r2SCAN+DMFT at 600 K with a fixed double counting run on Co6RhPd (Fm-3m), double counting: fixed, bands: r2scan, kelvin: 600 finished: magnetic-ion share of the DMFT DOS at the gap edge where that share is smaller (0 if gapless or if a wide band sets the gap) = 0.00 %
PBEsol+DMFT at 600 K with a fixed double counting run on MnSi2 (C2/m) finished: magnetic-ion share of the DMFT DOS at the gap edge where that share is smaller (0 if gapless or if a wide band sets the gap) = 0.00 %, DMFT lasting moment m averaged over the Mn sites = 0.00 μ_B
PBEsol+DMFT at 600 K with a fixed double counting run on AgNiPd3Se4 (P21), double counting: fixed, bands: pbesol, kelvin: 600 finished: magnetic-ion share of the DMFT DOS at the gap edge where that share is smaller (0 if gapless or if a wide band sets the gap) = 0.00 %
PBEsol+DMFT at 600 K with a fixed double counting run on FePdAl2 (P4/mmm), double counting: fixed, bands: pbesol, kelvin: 600 finished: magnetic-ion share of the DMFT DOS at the gap edge where that share is smaller (0 if gapless or if a wide band sets the gap) = 0.00 %
PBEsol+DMFT at 600 K with a fixed double counting run on CoPd7S2 (P1), double counting: fixed, bands: pbesol, kelvin: 600 finished: magnetic-ion share of the DMFT DOS at the gap edge where that share is smaller (0 if gapless or if a wide band sets the gap) = 0.00 %
PBEsol+DMFT at 600 K with U = 4.5 eV and a fixed double counting run on Pd2NiIn (Fm-3m), u: 4.5, double counting: fixed, kelvin: 600 finished: magnetic-ion share of the DMFT DOS at the gap edge where that share is smaller (0 if gapless or if a wide band sets the gap) = 0.00 %
r2SCAN+DMFT at 600 K with a fixed double counting run on Heusler Co2FeGe (Fm-3m), double counting: fixed, bands: r2scan, kelvin: 600 finished: magnetic-ion share of the DMFT DOS at the gap edge where that share is smaller (0 if gapless or if a wide band sets the gap) = 0.00 %, DMFT lasting moment m averaged over the Fe sites = 2.56 μ_B
PBEsol+DMFT at 600 K with a fixed double counting run on C11b FeAl2 finished: magnetic-ion share of the DMFT DOS at the gap edge where that share is smaller (0 if gapless or if a wide band sets the gap) = 0.00 %, DMFT lasting moment m averaged over the Fe sites = 0.11 μ_B